t-zirconium oxide | DFT-r2SCAN | C33: 301.1 GPa | C44: 27.54 GPa | Hill-averaged Poisson ratio: 0.334 [measured: Poisson's ratio 0.31 (tetragonal, TZP ceramic)]
Y3Sc2InN6 (space group P3m1) | DFT-PBE | cell volume per atom: 13.3 Å^3/atom
trigonal MnVPSb (space group P3m1, trigonal), at 2 GPa | AM05 | near-Fermi-level density of states (DOS, window half-width ≈ 0.2 eV): 0.580 states/eV per atom | ⟨vF⟩: 2.259 10⁵ m/s | spin polarization ratio near the Fermi energy: -29.55 % | maximum site-projected spin moment: 1.898 Bohr magnetons
trigonal CrNiSe2 (space group P-3m1, trigonal), at 7.5 GPa | DFT-HSE06 | maximum site-projected spin moment: 3.124 Bohr magnetons